First-principles data

compound	case	theory	remark	net Bader charge per area of the lower Ru [e/nm²]	net Bader charge per area of the Ta [e/nm²]	net Bader charge per area of the upper Ru [e/nm²]
the hcp Ru(0001) / 1 atomic plane of bcc Ta(110) / hcp Ru(0001) junction	listed from the bottom up, matched at 11:9:11 surface cells, strained by up to 0.1%, each crystal's close-packed rows turned from the last one's by 5° then 5°	r²SCAN	an idealized interface	-5.5	11.1	-5.5